Calculated properties

BaCa2Cu2In2 [R-3m]
functional: MACE-MPA-0 (machine-learned potential)
remark: doubtful: it relaxed to a cell whose proportions differ from the given one's by over 8%
lowest zone-centre optic mode frequency (negative when imaginary): 50.67 cm⁻¹

Pb2ZnOsO6 [I4/m]
functional: DFT-PBEsol
electronic density of states near the Fermi level (within about 0.2 eV): 0.470 states/eV per atom
spin polarization near the Fermi level: 40.08 %
maximum local spin moment: 0.635 Bohr magnetons

MoW2Se3Te3 [P3m1]
functional: PBEsol+DMFT
largest persistent d-electron local moment in the paramagnet: 0.139 Bohr magnetons
max. d-shell μ_inst: 1.814 Bohr magnetons
quasiparticle mass enhancement: 1.050

B3P2As [#25], external pressure of 16 GPa
functional: GLLB-SC
calculated band gap Eg: 1.5 eV